DFT results

A neutral Zn vacancy (7-fold site) in Y2PtZn5 in P21/m (32-atom cell, from the pure elements) was studied in HSE06 hybrid DFT (remark: doubtful: it includes the strain energy of another functional's geometry), where its defect formation enthalpy ΔH$_f$ equals 1.4 eV. Within r2SCAN meta-GGA, a neutral B interstitial in Ba2MoO4 in I4/mmm (35-atom cell, from the pure elements) is found to have a defect formation enthalpy ΔH$_f$ of 7.2 eV. A neutral Ga-on-Sb antisite defect ($\mathrm{Ga_{Sb}}$) in Ga$_2$Zr$_5$Sb in Fmmm (32-atom supercell, elemental reference states) was studied in HSE06 hybrid DFT (remark: doubtful: it includes the strain energy of another functional's geometry), where its defect formation enthalpy ΔH$_f$ equals 1.4 eV. Within PET-OMAD-S (machine-learned potential), a neutral Hf-on-Rh antisite defect ($\mathrm{Hf_{Rh}}$) in GaZn$_2$Rh$_4$Hf in P4/mmm (32-atom supercell, elemental reference states) is found to have a defect formation enthalpy ΔH$_f$ of 1.8 eV. A neutral Al-on-Ti antisite defect ($\mathrm{Al_{Ti}}$) in Al$_2$TiCl$_8$ in C2/c (44-atom supercell, elemental reference states) was studied in rVV10, where its defect formation enthalpy ΔH$_f$ equals 1.5 eV. A neutral Ru-on-Ir antisite defect ($\mathrm{Ru_{Ir}}$) (next to 12 Ir) in Ir$_7$Ru in Fm$\bar{3}$m (32-atom supercell, Ir-rich conditions) was studied in HSE06 hybrid DFT (remark: doubtful: it includes the strain energy of another functional's geometry), where its defect formation enthalpy ΔH$_f$ equals 0.0 eV. A neutral Ga-site vacancy ($\mathrm{V_{Ga}}$) (site 3 of 3) in ordered GaAs$_{0.8}$Sb$_{0.2}$ in I$\bar{4}$m2 (30-atom supercell, elemental reference states) was studied in HSE06 hybrid DFT (remark: doubtful: it includes the strain energy of another functional's geometry), where its defect formation enthalpy ΔH$_f$ equals 2.9 eV. A neutral Cd-site vacancy ($\mathrm{V_{Cd}}$) (site 2 of 2) in ZnCdMg$_2$O$_4$ in Pm (32-atom supercell, elemental reference states) was studied in WC (remark: doubtful: it includes the strain energy of another functional's geometry), where its defect formation enthalpy ΔH$_f$ equals 5.2 eV. A neutral native Au interstitial ($\mathrm{Au_{i}}$) in Au$_3$Pt$_2$Y$_3$ in P31m (24-atom supercell, elemental reference states) was studied in r2SCAN meta-GGA, where its defect formation enthalpy ΔH$_f$ equals 0.0 eV. Within DFT (PBEsol), a neutral native Cl interstitial ($\mathrm{Cl_{i}}$) in YLi$_2$RbCl$_6$ in R$\bar{3}$ (40-atom supercell, elemental reference states) is found to have a defect formation enthalpy ΔH$_f$ of 0.7 eV. Within N12, a neutral Cu interstitial in Cd3Hg3S2Te4 in Pm (24-atom cell, from the pure elements) (remark: doubtful: it includes the strain energy of another functional's geometry) is found to have a defect formation enthalpy ΔH$_f$ of 1.0 eV. Within HSE06 hybrid DFT, a neutral Ge-on-In antisite defect ($\mathrm{Ge_{In}}$) in InZr$_4$GeN$_2$ in P$\bar{6}$m2 (32-atom supercell, elemental reference states) (remark: doubtful: it includes the strain energy of another functional's geometry) is found to have a defect formation enthalpy ΔH$_f$ of 0.2 eV.